DFT results

| Crystal | Space group | Case | Theory | Remark | Result |
|---|---|---|---|---|---|
| H-terminated AlN(0001)-(2×2) with N adatoms | - | reaction GeH4(g) + H* → GeH3* + H2(g) (exchange with a surface group; the molecule's H atom bonds to the surface group's H atom, and the rest of the molecule stays on the surface) at a surface N adatom, in-plane supercell area 1.00 nm² | ωB97M-V//r²SCAN+rVV10 | not checked against measurements; the product isn't quite the equation's | reaction energy from separated reactants to adsorbed products, before desorption 2.30 eV |
| A-type lanthanum(III) oxide | - | Ge on the La site, net spin moment: 0 μB for charge +1, 1 μB for charge 0 | DD-r²SCAN | one charge is never the lowest (negative U) | (+1/0) donor level above the valence band 4.53 eV; (+1/0) donor level below the conduction band 1.51 eV |
| cubic RuSi (ruthenium monosilicide) | #221 | vacancy-mediated In diffusion, substitutional on the Ru site, paired with a Ru vacancy, chemical potentials limited by the elemental phases or spontaneous vacancy formation, competing compounds neglected | RPBE on r²SCAN geometries | the same calculation in r2SCAN missed its lab check; may not be converged with the cell's size; diffusion in real samples may be far faster | Ru-rich activation energy for diffusion via equilibrium vacancies 3.87 eV; Si-rich activation energy for diffusion via equilibrium vacancies 3.40 eV |
| o-HfO2 (Pca2_1) anion-doped with Se on 1.56% of the anion sublattice | - | Hf32O63Se cell at zero stress, coherent polarization reversal via the tetragonal structure | r²SCAN+rVV10 | this method missed its lab check; the tetragonal structure is no minimum here, so the path may pass by others; real films switch at far lower fields | Ec (intrinsic, max. path slope, forward) 16.3 MV/cm; backward-switching intrinsic Ec, from the steepest gradient of the energy–polarization path 16.2 MV/cm |
| gas-phase dissociation Co(vtms)(CO)2(NO)⁺ → Co(vtms)(CO)(NO) + CO⁺ | - | vtms: vinyltrimethylsilane | ωB97M-V//ωB97X-D3(BJ) | not checked against measurements; spin-contaminated | ΔE of dissociation at 0 K 8.18 eV |
| the reaction SiCl4* → SiCl3* + Cl* on Si-terminated CoSi2(111) precovered with 6.3 CH2CHCH2 per nm² | - | 1.12 nm² cell | harmonic transition-state theory on r²SCAN+rVV10//rev-vdW-DF2 | the same calculation in rev-vdW-DF2 missed its lab check on clean surfaces' barriers; the barrier may be too high, as the path starts above the reactants' lowest state; the surface itself rearranges; the layer rearranges into a higher form than its reference, and a lower one may exist; the search may have missed a lower arrangement of the layer; the barrier may be too low, as DFT didn't follow the whole path; may be too fast, as any rise to the separated fragments isn't counted | log10 of the reactive sticking coefficient at 300 °C, neglecting site blocking by the layer -22.2 |
| substitutional Ga on an Si site near the amorphous SiO2/amorphous InGaZnO4 interface | - | at a depth of 5.7 Å in amorphous SiO2 from interface 2, 4-fold coordinated by O | HSE | one site in one model; involves a charge at which the stack's own anions bond to each other; this method missed its lab check | effective U for charge state 0 -0.54 eV |
| O vacancy with added N near the interface of amorphous Al2O3 on monolayer MoS2 | - | 1.5 Å from interface 1 on the amorphous Al2O3 side | r²SCAN+rVV10 | one site in one model; includes a wider rearrangement of the stack; a lower structure may be missing; not checked against measurements | binding energy relative to a free N atom, positive if bound, Fermi level at the gap center of 1L MoS2 2.62 eV; binding energy (positive if bound) relative to a free N atom, Fermi level at the CBM of monolayer MoS2 4.51 eV |
| Al2O3-on-Al0.25Ga0.75N heterostructure with (0001) substrate orientation | - | O atom (bonded to 3 Al at 1.74 to 1.90 Å; 2.2 Å from the defect's centre; 3.0 Å into the amorphous Al2O3 from the interface at the Ga face (0001) of Al0.25Ga0.75N) at an O vacancy (charge 0; 3.6 Å into the amorphous Al2O3 from the interface at the Ga face (0001) of Al0.25Ga0.75N) in a stack | r²SCAN ΔSCF on HSE06 geometries | atoms' shifts narrowly missed their lab check; one small model of the interface; the glass has partly ordered | O 1s BE shift (reference: mean peak position inside the amorphous Al2O3, defect absent) -0.50 eV |
| amorphous In-Zn oxide (In:Zn = 2:1) | - | O atom (bonded to 2 In and 2 Zn; 3.21 Å from the defect) at an O vacancy holding one H (charge -1; as H on metal; the missing O was bonded to 3 In; nearest metals In at 1.9 Å, In at 2.0 Å, In at 2.7 Å, Zn at 3.0 Å and Zn at 3.1 Å) | r²SCAN | such values missed their lab check; a learned potential made the glass; it may ionize in a larger cell; metals trap two of the electrons, and in HSE06 such forms are almost never as stable as charge +1 | ¹⁷O quadrupolar coupling constant C_Q -3.04 MHz; quadrupole asymmetry parameter η 0.58 |
| CH3CH(CH3)NCH* → CH3C(CH3)NCH* + H* on the Al-terminated NiAl(100) surface | - | - | optB88-vdW//rev-vdW-DF2 | not checked against measurements | reaction energy for separately adsorbed reactants and products 0.50 eV |
| amorphous indium gallium zinc oxide with an atomic ratio of In:Ga:Zn = 3:2:1 | - | O atom (bonded to 3 In; 3.25 Å from the defect) at an O vacancy holding two H (charge 0; as two H on metals; the missing O was bonded to 3 In and 1 Ga; nearest metals In at 2.1 Å, Ga at 2.2 Å, In at 2.4 Å, In at 2.4 Å and Ga at 3.7 Å) | LAK on r²SCAN geometries | such values missed their lab check; a learned potential made the glass | ¹⁷O quadrupolar coupling constant C_Q 4.32 MHz |